DFT results

Task: estimate the rev-vdW-DF2 result for Zr2S3Se (Pm).
Answer: bulk modulus B 36 GPa

Q: What does PET-OMat-S (machine-learned potential) give for Nb2TiMo (P4/mmm)?
A: The bulk modulus B is 159 GPa.

Task: estimate the DFT-PBEsol result for EuLi4P3 (P4/mmm).
Answer: bulk modulus B 48 GPa

Task: estimate the DFT-PBEsol result for Ta4InSnC2 (P-6m2).
Answer: bulk modulus B 187 GPa

Task: estimate the PET-OMat-S (machine-learned potential) result for TiMo (Fd-3m).
Answer: bulk modulus B 165 GPa

Q: What does DFT-PBEsol give for CaB2Se4 (Cccm)?
A: The bulk modulus B is 44 GPa.

Task: estimate the PET-OMAD-S (machine-learned potential) result for MgGa2GeN4 (Pmm2) (on the lattice of MgGa2SnN4).
Answer: bulk modulus B 109 GPa

Q: What does DFT-PBEsol give for MgCdCu3Sn (P63mc)?
A: The bulk modulus B is 98 GPa.